First-principles data

r2SCAN meta-GGA predicts that a P dopant on a Se site (P<sub>Se</sub>) in Cu<sub>2</sub>CdSnS<sub>2</sub>Se<sub>2</sub> (space group Fmm2, no. 42) (sublattice concentration 1/8) has a lattice constant a of 7.995 Å, a lattice constant b of 8.067 Å, a lattice constant c of 11.22 Å, a mean distance from the doped site to its 4 nearest neighbours of 2.358 Å and a change in volume per atom of -0.855 %.

DFT (PBEsol) gives the (100) surface plane of Cs<sub>2</sub>CaI<sub>4</sub> (space group I4/mmm, no. 139) (slab thickness = 15.1 Å) an electron affinity of 1.83 eV.